Simulation summary

formula	symmetry	system	observed	theory	result
Sn2AgHf	C2, no. 5	-	-	r2SCAN meta-GGA	volume 21.2 Å³/atom
AlBe4Mn	P-6m2, no. 187	-	-	the RPA on the volume (on r2SCAN's orbitals)	volume in the random-phase approximation 9.34 Å³/atom
Sn2Nb2Zr3Si	Ima2, no. 46	-	-	r2SCAN meta-GGA	density ρ 7.56 g/cm³; E_hull (compound itself excluded from the hull) 52 meV atom⁻¹; atomization energy per atom 5.74 eV atom⁻¹; total DOS at the Fermi energy 0.58 per eV per atom
Cu3PSe2S2	Pmn21	light: 638, lifetime: 1, gap: HSE06, bands: semilocal	-	HSE06, with r2SCAN's spin-orbit correction	calculated energy gap of the cell's light-absorbing material 1.58 eV
Ba5SrAuScHf2Ti2O18	P3m1	-	-	r2SCAN meta-GGA	ΔHf -3.10 eV atom⁻¹
PtTiF4	P4/nmm	-	-	r2SCAN+U	ΔHf -2.63 eV atom⁻¹
sodium ferrite	R3, no. 146	-	NaFeO2 (phase not stated): density = 4.05 g/cm³	r2SCAN meta-GGA	density ρ 2.91 g/cm³; E_hull (compound itself excluded from the hull) 78 meV atom⁻¹; atomization energy per atom 4.57 eV atom⁻¹
Sc3Se4	Cmmm, no. 65	spin-restricted	-	r2SCAN+rVV10	density ρ 4.77 g/cm³; atomization energy per atom 5.33 eV atom⁻¹; total DOS at the Fermi energy 0.291 per eV per atom
NbMg2N3	Cmc2_1, no. 36	-	-	r2SCAN meta-GGA	density ρ 3.86 g/cm³; E_hull (compound itself excluded from the hull) 44 meV atom⁻¹; atomization energy per atom 5.23 eV atom⁻¹
WSc3N5	Pnma, no. 62	-	-	r2SCAN meta-GGA	volume 11.9 Å³/atom
Nb5LaBa2O15	P4/mbm, no. 127	-	-	r2SCAN meta-GGA	volume 13.7 Å³/atom
Pb2PoS	R-3m, no. 166	-	-	r2SCAN+rVV10	volume 30.9 Å³/atom
Th3La2	R-3m, no. 166	-	-	r2SCAN+rVV10	density ρ 9.83 g/cm³; E_hull (compound itself excluded from the hull) 38 meV atom⁻¹; atomization energy per atom 5.47 eV atom⁻¹; total DOS at the Fermi energy 1.34 per eV per atom
KGdYCl4	P1	-	-	r2SCAN meta-GGA	density ρ 3.80 g/cm³; E_hull (compound itself excluded from the hull) 17 meV atom⁻¹; atomization energy per atom 4.21 eV atom⁻¹
VFeSiO5	C2/c, no. 15	-	-	r2SCAN+U	modulus of rigidity (G) 81 GPa; Young's modulus (Y) 215 GPa
Nb4HfCa2O9	P4/mmm, no. 123	-	-	r2SCAN meta-GGA	volume 12.9 Å³/atom
Nb7B2	Pmmn, no. 59	-	-	r2SCAN meta-GGA	density ρ 8.23 g/cm³; E_hull (compound itself excluded from the hull) 25 meV atom⁻¹; atomization energy per atom 6.75 eV atom⁻¹; total DOS at the Fermi energy 0.87 per eV per atom
VIn2AsSe6	P2_1/m, no. 11	-	-	r2SCAN+rVV10	density ρ 5.54 g/cm³; E_hull (compound itself excluded from the hull) 31 meV atom⁻¹; atomization energy per atom 3.54 eV atom⁻¹; total DOS at the Fermi energy 0.17 per eV per atom
TiZr2N4	Pnma, no. 62	-	-	r2SCAN meta-GGA	volume 10.9 Å³/atom
Mg3HfO5	P21/c	-	-	r2SCAN meta-GGA	density ρ 5.80 g/cm³; E_hull (compound itself excluded from the hull) 35 meV atom⁻¹; atomization energy per atom 6.07 eV atom⁻¹
InCoO3	P6_3mc, no. 186	-	-	r2SCAN+U	calculated direct band gap 0.60 eV
ZnAg2Tc	P-3m1, no. 164	-	-	r2SCAN meta-GGA	volume 15.6 Å³/atom
Hf2Fe3Co	R-3m	-	-	r2SCAN meta-GGA	density ρ 11.26 g/cm³; E_hull (compound itself excluded from the hull) 23 meV atom⁻¹; atomization energy per atom 5.50 eV atom⁻¹; total DOS at the Fermi energy 0.53 per eV per atom
ZnNi7Co4	P4/mmm, no. 123	-	-	r2SCAN meta-GGA	maximum magnetic moment on an individual atom 2.02 μB; spontaneous magnetization 1.07 T; magnitude of the spin polarization at the Fermi level 61 %; energy change from FM to the most stable non-FM ordering 12 meV per magnetic atom
Mo2ZrN4	Pca2_1, no. 29	spin-restricted	-	r2SCAN meta-GGA	ΔHf -1.06 eV atom⁻¹
ordered Hg0.4Zn0.6O	C2, no. 5	-	-	r2SCAN+rVV10	ΔHf -1.12 eV atom⁻¹
Sc2Ca2O5	P2_1/m, no. 11	-	-	r2SCAN meta-GGA	net spin moment 0.00 μB per atom
Ga5ScAs	Pc, no. 7	-	-	r2SCAN meta-GGA	net spin moment 0.00 μB per atom
CuSrS2O6	P2_1, no. 4	-	-	r2SCAN meta-GGA	calculated direct band gap 0.35 eV
CuHfTaTe5	Cmc21	-	-	r2SCAN+rVV10	volume 28.7 Å³/atom
CaZn3O4	Cm	-	-	HSE06 hybrid DFT	calculated electronic band gap 3.03 eV
Cr6Al13Li9O30	P-1, no. 2	-	-	r2SCAN+U	ΔHf -2.79 eV atom⁻¹